DFT (r2SCAN) run on alpha-aluminum oxide, F_{O}–F_{O} center, lowest-energy structure taken separately for each charge (remark: not checked against measurements) finished: transition level above valence band (0/-2) = 6.94 eV, pressure coefficient of the transition level's height above the valence band (0/-2) = 13 meV/GPa, pressure coefficient of the transition level's depth below the conduction band (0/-2) = 36 meV/GPa
optB88-vdW//r2SCAN+rVV10 run on clean molybdenum (110) surface, reaction iPrOH → C3H7O* + H* (by C-H scission; iPrOH = isopropanol), A = 1.12 nm² per cell (remark: r2SCAN+rVV10 missed its lab check on barriers) finished: activation barrier (from the adsorbed state) = 0.78 eV, transition-state energy (relative to the separated reactants) = -0.30 eV
DFT (r2SCAN) run on diffusion of the W self-interstitial along the (114)[1-10] symmetric tilt grain boundary in C11b WSi2 (remark: not checked against measurements) finished: segregation energy from the same defect in bulk WSi2 (negative if bound) = -6.05 eV
hybrid DFT (HSE06) run on α-quartz silicon dioxide (P3221, No. 154), B_{Si}–Ge_{Si} center, charge +1, spin 1, about C1 symmetry, nucleus: O with 1 B at 1.46 Å and 1 Si at 1.69 Å, with the most spin (remark: HSE06, which gave the structure, may spread the hole too far) finished: net p spin on the atom (in its PAW sphere) = 0.479 electrons
binary-encounter-Bethe (BEB) theory on Hartree-Fock orbitals with an ωB97M-V threshold run on gaseous Ga(OH2), name: aquagallium (remark: not checked against measurements) finished: peak total electron-impact ionization cross section = 7.07 Å², electron energy at the peak of the ionization cross section = 55 eV
HSE06//r2SCAN+rVV10 run on rearranged form of bare β-Ga2O3(010), after replacing 7.3 O per nm² by 2 F each, reaction O(surface) + 2 HF(g) → 2 F(surface) + H2O(g), 1.37 nm² cell (remark: not checked against measurements; a rebuilt layer, which a real surface needn't reach) finished: mean reaction energy (from zero up to this coverage) = -1.69 eV, mean reaction energy (from 5.1 per nm² up to this coverage) = -1.17 eV
RPBE run on interstitial O at the Σ5 (310)[001] symmetric tilt grain boundary in fluorite CoSi2, with 1.12 solute atoms per square nanometre (remark: not checked against measurements; a lower structure may exist) finished: segregation energy from the same sort of site in bulk CoSi2 (negative if bound) (most stable site) = -1.46 eV
scalar-relativistic LDA run on Zr + Tc system (two neutral atoms in free space), lowest electronic state found, relative to the separated-atom limit (remark: not checked against measurements) finished: interaction energy (1.3 Å apart) = 30.94 eV, interaction energy (1.4 Å apart) = 14.28 eV, interaction energy (1.5 Å apart) = 4.152 eV, interaction energy (1.6 Å apart) = -1.780 eV, interaction energy (1.8 Å apart) = -6.544 eV, interaction energy (2 Å apart) = -7.233 eV
PBE0-D3(BJ)//ωB97X-D3(BJ) run on the gas-phase dissociation YOBr → YO + Br (remark: not checked against measurements) finished: bond dissociation energy at 0 K = 4.08 eV
r2SCAN+rVV10 run on perovskite SrTiO3 with 4 Ba for Sr in 8 formula units, one quasi-random cell, (001) film at -3% biaxial strain, space group P42mc, pseudocubic axes a ≤ b (remark: not checked against measurements; for one orientation of the dopants) finished: lattice constant a = 3.832 Å, lattice constant b = 3.832 Å, lattice constant c = 4.152 Å, volume per formula unit = 60.96 Å³, mean bond angle at the anions that join octahedra = 169.7 degrees
ωB97X-D3(BJ) run on gaseous TaMe2⁻, triplet, anion of: dimethyltantalum (remark: a ground state's spin is unsure) finished: zero-point energy = 1.775 eV
DFT (r2SCAN) run on amorphous InGaZnO4 of low density (5.24 g/cm³), O atom (neighbours Zn at 1.98 Å (which has 4 O), Zn at 2.00 Å (5 O), In at 2.07 Å (5 O), In at 2.29 Å (4 O); 2.69 Å from the defect) at interstitial H (charge -1; as H on metal; nearest metals In at 1.8 Å, In at 2.9 Å, Zn at 3.3 Å, In at 3.4 Å and Zn at 3.5 Å) (remark: not checked against measurements; a learned potential made the glass; usually not the lowest form at this charge; without the cell's charged background, about 0.2 eV higher per unit of positive charge; with the core hole its sign may differ) finished: initial-state O 1s binding-energy shift (relative to its element's mean in the defect-free film) = -0.26 eV, initial-state O 1s binding-energy shift (relative to the same atom without the defect) = -0.75 eV
CCSD(T)//ωB97X-D3(BJ) run on gas-phase ion-pair formation e⁻ + AgCp → Ag⁺ + Cp⁻ + e⁻ (remark: not checked against measurements) finished: thermochemical threshold energy at 0 K = 7.32 eV
HSE06 on r2SCAN geometries run on amorphous In-Zn oxide (In:Zn = 1:1), In atom (bonded to 4 O; to 5 O without the defect; 2.38 Å from the defect) at an O vacancy (charge 0; the missing O was bonded to 3 In and 1 Zn; nearest metals In at 2.0 Å, In at 2.4 Å, Zn at 2.6 Å, In at 2.8 Å and Zn at 3.4 Å) (remark: such values missed their lab check, which had only other elements; a learned potential made the glass) finished: quadrupole coupling C_Q of ¹¹⁵In = 170 MHz
CCSD(T)//PBE0-D3(BJ) run on the gas-phase reaction Te(tBu)2 + H2O → Te(tBu)(OH) + isobutane (remark: not checked against measurements; the barrier from the reactants' complex may be much higher) finished: activation enthalpy at 298 K (one step, from separated reactants) = 243.1 kJ/mol
harmonic transition-state theory on optB88-vdW//rev-vdW-DF2 run on *BH3 → *BH2 + *H on Ir(111) predosed with fluorine to 7.8 atoms nm⁻², in-plane cell area 1.03 nm² (remark: the same calculation in rev-vdW-DF2 missed its lab check on clean surfaces' barriers; no saddle was found on the path) finished: log10 of the forward rate constant in s⁻¹ (200 °C) = 10.6, log10 of the forward rate constant in s⁻¹ (300 °C) = 11.2, log10 of the forward rate constant in s⁻¹ (400 °C) = 11.6, log10 of the backward rate constant in s⁻¹ (300 °C, per site at unit coverages) = 12.1
hybrid DFT (HSE06) run on wurtzite AlN (P63mc), Al on N's site, charge +3, spin 1/2, about C1 symmetry, nucleus: N with 4 Al at 1.81 to 1.89 Å, 3.07 Å from the atom with the most spin (remark: this charge is never the stable one) finished: isotropic ¹⁴N hyperfine coupling a = 16.3 MHz, axial ¹⁴N hyperfine coupling b (A∥ = a + 2b) = 3.14 MHz, quadrupole coupling eQVzz/h of ¹⁴N = 0.52 MHz, field-gradient asymmetry η = 0.58, net spin on the atom (in its Voronoi cell) = 0.065 electrons, net s spin on the atom (in its PAW sphere) = 0.006 electrons
transition-state theory on ωB97M-V//r2SCAN+rVV10 run on hydroxylated monoclinic HfO2(-111), with 2.3 terminal OH and 2.3 bridging OH per nm², reaction O-H* + O-Hf(NEtMe)3* → (O)2Hf(NEtMe)2* + HNEtMe (later ligand exchange; following O-H* + Hf(NEtMe)4 → O-Hf(NEtMe)3* + HNEtMe; the grafted Hf is bonded to two O of the surface), 1.31 nm² cell (remark: r2SCAN+rVV10 missed its lab check on barriers; a higher saddle may lie on the way; the products lie above the transition state) finished: log10 of the rate constant of crossing the barrier in s⁻¹ (100 °C) = -2.4, log10 of the rate constant of crossing the barrier in s⁻¹ (200 °C) = 1.0, log10 of the rate constant of crossing the barrier in s⁻¹ (300 °C) = 3.2, log10 of the rate constant of crossing the barrier in s⁻¹ (400 °C) = 4.7
rev-vdW-DF2 run on CH3 adsorbed on Ru(10-15), in-plane cell area 1.35 nm² finished: work function (5.9 per nm²) = 4.08 eV, mean Bader charge per adsorbate (5.9 per nm²) = -0.30 e, work function (7.4 per nm²) = 4.05 eV, mean Bader charge per adsorbate (7.4 per nm²) = -0.30 e, work function (8.9 per nm²) = 3.98 eV, mean Bader charge per adsorbate (8.9 per nm²) = -0.30 e
HSE06 on r2SCAN geometries run on non-crystalline Ga-Zn oxide of metal composition Ga:Zn = 5:1, Ga atom (neighbours O at 1.88, 1.89, 1.89 and 1.89 Å; nearest metal Ga at 2.99 Å; 1.97 Å from the defect) at an O vacancy (charge +1; the missing O was bonded to 3 Ga; nearest metals Ga at 1.8 Å, Ga at 2.0 Å, Ga at 2.3 Å, Ga at 3.2 Å and Ga at 3.7 Å) (remark: not checked against measurements; a learned potential made the glass; this method's Ga and In couplings were 30 to 70% too small in two measured radicals; the isotropic part lacks core polarization; this form is never the stable one in HSE06) finished: isotropic ⁶⁹Ga hyperfine coupling = 243 MHz, principal ⁶⁹Ga hyperfine value (smallest in size) = 230 MHz, principal ⁶⁹Ga hyperfine value (middle in size) = 232 MHz, principal ⁶⁹Ga hyperfine value (largest in size) = 267 MHz
HISS run on interstitial H near the a-HfO2/a-InGaZnO4 interface, 5.8 Å into the amorphous InGaZnO4 from interface 2, bonded to 1 O at charge +1, bonded to 1 O at charge -1, Fermi level at the VBM of amorphous InGaZnO4, against H2 molecules (remark: one site in one model; the H stays a proton, with its electrons on the stack's own atoms; not checked against measurements) finished: formation energy (charge -1) = 3.97 eV
transition-state theory on rev-vdW-DF2//r2SCAN+rVV10 run on Si(110):H with one Si–H bond per top-layer atom, PH3 adsorbed, A = 1.25 nm² per cell (remark: not checked against measurements) finished: log10 of the rate constant of molecular desorption in s⁻¹ (150 °C) = 12.8, log10 of the rate constant of molecular desorption in s⁻¹ (250 °C) = 13.0, log10 of the rate constant of molecular desorption in s⁻¹ (350 °C) = 13.0, log10 of the rate constant of molecular desorption in s⁻¹ (450 °C) = 13.0
CCSD(T)//ωB97X-D3(BJ) run on gas-phase ion-pair formation e⁻ + La(OMe)2 → La(OMe)⁺ + OCH3⁻ + e⁻ (remark: not checked against measurements) finished: thermochemical threshold energy at 0 K = 8.49 eV
DFT (r2SCAN) run on Rh (Fm-3m), free-standing 0.94 nm thick (110) film, 7 atomic layers, 300 K, current along [001] (remark: not checked against measurements; magnetic here, unlike the bulk, perhaps spuriously; functionals differ widely on its moments; another spin state competes) finished: ballistic conductance per width = 18.5 G₀/nm, ballistic conductance per cross-sectional area = 1.52 ×10¹⁵ S/m², ratio to the bulk's ballistic conductance per area = 0.639, ratio to the bulk's conductivity (at the same constant relaxation time) = 0.446, share of the ballistic conductance in the majority spin channel = 58 %